Q: What does RPBE//rev-vdW-DF2 give for the ruthenium (10-11) surface with adsorbed HCOO (slab area 0.93 × 10⁻¹⁴ cm² per cell)?
A: The ΔEf per adsorbate at θ = 1.1 nm⁻² (ref. H2O(g), CH4(g), H2(g)) is 1.34 eV, the ΔEf per adsorbate at θ = 2.2 nm⁻² (ref. H2O(g), CH4(g), H2(g)) is 1.35 eV, the ΔEf per adsorbate at θ = 3.2 nm⁻² (ref. H2O(g), CH4(g), H2(g)) is 1.47 eV, the ΔEf per adsorbate at θ = 4.3 nm⁻² (ref. H2O(g), CH4(g), H2(g)) is 1.49 eV, the ΔEf per adsorbate at θ = 5.4 nm⁻² (ref. H2O(g), CH4(g), H2(g)) is 1.58 eV and the ΔEf per adsorbate at θ = 6.5 nm⁻² (ref. H2O(g), CH4(g), H2(g)) is 1.66 eV.

Task: estimate the optB88-vdW//rev-vdW-DF2 result for an adlayer of atomic Cl on Mo(321) (1.11 nm² cell) (remark: a forced packing, past saturation).
Answer: ΔEf per adsorbate at 16.2 nm^-2 vs. Cl2(g), mean -1.64 eV

Task: estimate the rev-vdW-DF2 result for NH2-covered Ni/Si-terminated NiSi(111) (slab area 1.16 × 10⁻¹⁴ cm² per cell) (remark: not checked against measurements; the surface itself rearranges; at best metastable in rev-vdW-DF2).
Answer: average formation energy per adsorbate at a coverage of 13.8 nm⁻², relative to gas-phase NH3 and H2 -0.28 eV